First-principles data

| compound | symmetry | system | functional | remark | result | experimental value |
|---|---|---|---|---|---|---|
| SnICl | Pmn21, #31 | - | r2SCAN, of the electrons alone, at long wavelengths | - | birefringence 0.280; refractive index 2.478 | - |
| Li6NiZn2Si3 | I-4m2 | - | r2SCAN | - | least plasma energy over polarisations 3.80 eV; share of sunlight that a flat surface absorbs 47 %; plasmonic quality −ε1/ε2 at 555 nm 0.00; reflectance at 555 nm 30 %; transmittance of daylight through a film 10 nm thick 53 %; contrast of the reflectance between polarisations at 555 nm 3 points | - |
| NbRu2Be | Fm-3m | - | linear response in PBEsol | - | electron-phonon coupling λ 0.39 | - |
| Rb2HgS2 | I4/mmm | - | r2SCAN+rVV10 | - | energy of formation -0.99 eV/atom | - |
| BaAl2TeI6 | P1 | - | r2SCAN+rVV10 | - | change of the mean refractive index with pressure 118.43 10⁻³ per GPa; largest stress-optic coefficient 51.12 per TPa; largest acousto-optic figure of merit for longitudinal sound 410.3 10⁻¹⁵ s³/kg; largest Brillouin figure n⁷p²/ρv 1302.8 10⁻⁹ m² s/kg | - |
| YbAg2Si2 | I4/mmm, #139 | - | phonons alone in r2SCAN, at 300 K | - | mean free path of electrons at 300 K in r2SCAN 13.7 nm | - |
| Li3SrPb2 | P6/mmm | - | PBEsol | - | lowest optical vibration at Γ 51 cm⁻¹; highest vibration at Γ, without the longitudinal shift 334 cm⁻¹; frequency of Sr in step with its own copies 81 cm⁻¹ | - |
| Ca5HgBi3 | P63/mcm | - | r2SCAN+rVV10 | - | calculated band gap 0.00 eV | - |
| LaNiPb | I41md, #109 | - | r2SCAN | - | density 8.92 g/cm³; cohesive energy 4.25 eV/atom; states at Fermi level 0.757 per eV per atom | - |
| TaBO4 | I41/amd | temperature: 300 | r2SCAN | - | lattice thermal conductivity in its best direction at 300 K by the Boltzmann equation in r2SCAN 51.87 W/(m K); lattice thermal conductivity in its worst direction at 300 K by the Boltzmann equation in r2SCAN 42.99 W/(m K); ratio of the best direction's lattice thermal conductivity to the worst's at 300 K by the Boltzmann equation in r2SCAN 1.21; mean lattice thermal conductivity with one isotope of each element at 300 K by the Boltzmann equation in r2SCAN 46.11 W/(m K); mean width of the phonons, as a share of their frequency, at 300 K by the Boltzmann equation in r2SCAN 0.6 %; share of the lattice thermal conductivity that is tunnelling between modes at 300 K by the Boltzmann equation in r2SCAN 1 % | - |
| TlC2O2 | C2/m, #12 | - | r2SCAN+rVV10 | - | calculated band gap 1.98 eV | - |
| NaI | F-43m, #216 | - | HSE06 | - | calculated least direct gap 4.86 eV | NaI (Fm-3m): band gap = 5.8 eV |
| chalcopyrite LiGaTe2 | - | carriers: holes | PBEsol, with HSE06's band energies | - | acoustic phonons' share of the holes' resistance, to the nearest 5% 0.0 %; holes' density-of-states mass on HSE06's bands 0.45 mₑ | - |
| CaZn2O3 | Cmc21 | - | HSE06 | - | volume 13.4 Å³/atom | - |
| LiIr2Zn | P-6m2 | - | r2SCAN | - | volume 13.7 Å³/atom | - |
| Nd3LuN4 | P4/mmm, #123 | temperature: 600, doping: 20 | r2SCAN | - | conductivity mass with 10²⁰ electrons per cm³ at 600 K 0.21 mₑ; complexity factor with 10²⁰ electrons per cm³ at 600 K 3.7; peak power factor with electrons at 600 K for 10 fs along the best axis 20.1 μW/(cm K²); conductivity mass with 10²⁰ holes per cm³ at 600 K 0.51 mₑ; complexity factor with 10²⁰ holes per cm³ at 600 K 5.7; peak power factor with holes at 600 K for 10 fs along the best axis 76.5 μW/(cm K²) | - |
| Lu3TlN | Pm-3m, #221 | - | r2SCAN | - | phonon-limited resistivity at 300 K 24.3 μΩ cm | - |
| Rb2Ge2Si2O7 | P-3m1 | - | G0W0 with the Bethe-Salpeter equation (from r2SCAN) | estimated for the indirect exciton, with the direct one at 5.24 eV | calculated optical gap by G0W0 and the Bethe-Salpeter equation 4.98 eV | - |
| RuRhSb2 | Pmc21, #26 | element: Sb | r2SCAN+rVV10, harmonic | - | root-mean-square displacement of Sb along one axis at 298 K by r2SCAN with dispersion forces 0.064 Å | - |
| AuSiP | R3m, #160 | - | optB86b-vdW | - | volume 20.3 Å³/atom | - |
| SrZnSnSe4 | Ama2, #40 | - | r2SCAN+rVV10 | - | volume 27.7 Å³/atom | - |
| TiCuBe2 | P4/mmm, #123 | - | r2SCAN+rVV10 | - | energy of formation -0.11 eV/atom | - |
| CsBO2 | Cmc21, #36 | - | r2SCAN | - | energy of formation -2.37 eV/atom | CsBO2 (R-3c): formation enthalpy = -972 kJ/mol (298 K) |
| DyPt2Ga2 | P4/nmm, #129 | - | r2SCAN | - | energy of formation -1.05 eV/atom | - |